HgPtSe3 [P-31c]
functional: r²SCAN+rVV10
remark: the crystal is unstable
energy given off on taking up O2: 2.61 eV per molecule

Cs4RaSbBr3 [R3m]
functional: HSE06
calculated band gap: 1.15 eV